Computed values

Crystal, System, Functional, Remark, Reaction energy of ligand uptake [eV]
β-Si3N4(0001) surface terminated with 6.0 F and 6.0 NH per nm², "reaction Si* + F* + Zn(C2H5)2(g) → Si(C2H5)* + ZnF(C2H5)(g) at a top Si atom (originally bonded to 3 N and 1 F), periodic surface cell, 1.50 nm² in area", HSE06-D3(BJ)//r2SCAN+rVV10, not checked against measurements, 0.34